When the rhombohedral Sb2Te3(0001)/hexagonal MoS2(0001) interface is calculated with r2SCAN+rVV10, the work of separation (WoS) is 0.283 J/m^2, the minimum interfacial distance is 3.57 Å and the interface dipole potential step ΔV is -0.149 eV. When the monoclinic Pd5B2(201)/TiSi2(021) (Cmcm) interface is calculated with r2SCAN+rVV10, the work of separation (WoS) is 3.36 J/m^2, the minimum interfacial distance is 2.06 Å and the CPD is -0.0301 eV. When the cubic BaF2(110)/cubic Cs2GeF6(110) interface is calculated with r2SCAN+rVV10, the work of separation (WoS) is 0.372 J/m^2, the minimum interfacial distance is 2.66 Å and the interface dipole potential step ΔV is -0.931 eV. When the SrMoO4(001)/Fe(110) interface is calculated with r2SCAN+rVV10, the equilibrium interfacial distance d0 is 1.47 Å. We ran r2SCAN+rVV10 on the cubic ScPtSb(110)/cubic RbBr(100) interface and found that its work of separation (WoS) is 0.411 J/m^2, its minimum interfacial distance is 2.88 Å and its interface dipole potential step ΔV is 2.21 eV. We ran r2SCAN+rVV10 with HSE06 band edges on orthorhombic SiSe2(100)/cubic Si(111), lattice match 3 and found that its valence-band offset (film minus the substrate) is -1.14 eV and its conduction-band offset (film minus the substrate) is 0.404 eV. When Ge3Ti3V2 (P63/mcm) is calculated with DFT (r2SCAN), the modulus of elasticity in shear is 90 GPa and the Young's modulus of elasticity is 224 GPa. When the trigonal Ag2F(10-10)/tetragonal ZnGa2Te4(100) interface is calculated with r2SCAN+rVV10 (remark: this method failed a lab check: work of separation), the work of separation (WoS) is 0.493 J/m^2.